crystal	theory	remark	result
413 MAX phase AlTi4N3 (0001) contact on orthorhombic CaNb2O4 (010)	r2SCAN+rVV10 with HSE06 band edges	this method failed a lab check: a barrier's change between two metals on one substrate	Ec − EF at the interface 2.06 eV; EF − Ev at the interface 0.03 eV
tetragonal TiAlN2 (001) [rock salt (100)] on a cubic VN (100) substrate	r2SCAN+rVV10	-	interfacial work of separation 3.62 J/m²; shortest nearest-neighbor distance across the interface 2.02 Å; contact potential difference Φ(TiAlN2) − Φ(VN) -2.17 eV
orthorhombic FeP2 (010) on top of rhombohedral GeSb2Te4 (0001)	r2SCAN+rVV10 with HSE06 band edges	-	hole barrier from FeP2 into GeSb2Te4 -1.03 eV
Ti3SiC2–diamond (100) interface	r2SCAN with HSE06 band edges	this method failed its lab check	Ec − EF at the interface 4.06 eV; EF − Ev at the interface 1.24 eV
trigonal NiTe2 (0001) contact on rhombohedral MgAl2Se4 (0001)	r2SCAN+rVV10 with HSE06 band edges	this method failed a lab check: a barrier's change between two metals on one substrate	Ec − EF at the interface 1.03 eV; EF − Ev at the interface 0.93 eV
ML GaSe/As (01-12)	r2SCAN+rVV10	-	rigid work of separation 0.284 J/m²; vertical distance between the monolayer and the surface 3.415 Å; work function Φ of the contact 4.478 eV; shift of the vacuum level caused by the 2D overlayer -0.085 eV
tetragonal W2B (211) contact on monoclinic GaTe (20-1)	r2SCAN+rVV10 with HSE06 band edges	this method failed a lab check: a barrier's change between two metals on one substrate	Ec − EF at the interface 1.36 eV; EF − Ev at the interface 0.29 eV
Mo2C–Ge (100) interface	r²SCAN	-	γ_int 1.69 J/m²